First-principles data

2H-copper gallium oxide (P63/mmc), ε_[0001] = +2%, uniaxial / GW (G₀W₀@PBEsol) / calculated energy band gap: 1.95 eV [experiment: unstrained CuGaO2 (delafossite): optical gap = 3.6 eV (direct absorption edge)]
Co2 Fe1 Mn3 Ni6 (Pmm2), +1% equibiaxial strain in (001) / HSE06 / calculated energy band gap: 0.00 eV
Fe2 N1 S3 (Pm) / HSE12s (remark: doubtful) / calculated energy band gap: 0.64 eV
Ga2 Se1 Te3 Tl2 (Fmm2) / HSE06 / calculated energy band gap: 0.71 eV
Al1 K1 Te2 (I4/mcm) / HSE06 / calculated energy band gap: 2.50 eV
Br6 Co1 Pt1 (C2/m), FM spin arrangement / rVV10 / calculated energy band gap: 0.28 eV
SrW2Se6 (C2/m) / PBEsol / calculated energy band gap: 0.34 eV
RuGa2 (P4/mmm) / r2SCAN / calculated energy band gap: 0.00 eV [experiment: RuGa2 (Fddd): band gap = 0.42 eV]
Ag2 Bi2 Ca2 S3 Se3 (Pm) / HSE06 / calculated energy band gap: 1.94 eV
CoZr4N5 (I4/m), spins alternating (110) planes / HSE06 / calculated energy band gap: 0.00 eV
Al2 Hf1 N4 V1 (R3m) / r2SCAN / calculated energy band gap: 0.00 eV
Pb4PtSe2Te3 (I4mm) / HSE06 / calculated energy band gap: 0.00 eV
TiPtSi (Pnma) / r2SCAN / calculated energy band gap: 0.00 eV
GeIn2S4 (I-4m2), on the lattice of GeBi2S4 / optB88-vdW / calculated energy band gap: 0.00 eV
Ag2 Ge1 S4 Sr1 (Pmn21), -1.5% equibiaxial strain in (100) / HSE06 / calculated energy band gap: 2.46 eV [experiment: unstrained Ag2 Ge1 S4 Sr1 (tetragonal): band gap = 1.73 eV]
Cl1 Co1 F1 (P21/m), AFM ↑↓↑↓ / B3PW91 / calculated energy band gap: 4.00 eV
Cs3 K1 O6 Rb2 (Imm2), +1.2% equibiaxial strain in (001) / HSE06 / calculated energy band gap: 3.11 eV
Ta2WO8 (P1), on the lattice of V2WO8 / HSE06 / calculated energy band gap: 1.52 eV
ZnCdGe2P2As2 (C2) / SCAN+rVV10 / calculated energy band gap: 0.71 eV
Ag2 As2 Cu1 Fe1 O8 (P-4) / LDA / calculated energy band gap: 0.00 eV
C10H6Cl2N2S2 (P-1), pressure: 2 GPa / DD-r²SCANH / calculated energy band gap: 4.02 eV
C1 Si1 Ti1 V1 (P-3m1), ε_[0001] = -2.4%, uniaxial / HSE06 / calculated energy band gap: 0.00 eV
LaIrPd (Imma), +4.5% biaxial strain in the (001) plane / r2SCAN / calculated energy band gap: 0.00 eV
N4 Sc3 Zr2 (R-3m) / HSE06 / calculated energy band gap: 0.00 eV
Ir4 Ni1 Rh5 (P4/mmm), ε_[001] = -1.5%, uniaxial / r2SCAN / calculated energy band gap: 0.00 eV
LiFeI4 (P2/m), no spin / LDA / calculated energy band gap: 0.00 eV
Cu1 Ge1 P1 Se1 (R3m) / HSE06 / calculated energy band gap: 0.00 eV
C5H5Cl3Ti (P21/m), at 1.5 GPa / rVV10 / calculated energy band gap: 2.33 eV
C6H12 (P21/c), pressure: 3 GPa / HSE06+D3 / calculated energy band gap: 8.39 eV
Fe1 Ir2 Pd1 Ti2 Zn2 (P-4m2) / PBEsol+DMFT / calculated energy band gap: 0.00 eV
Ni1 Pt7 (Fm-3m), alternating spin-up and spin-down (111) planes / r2SCAN / calculated energy band gap: 0.00 eV
HfSn2S2Se4 (Cm) / HSE06+D3 / calculated energy band gap: 1.19 eV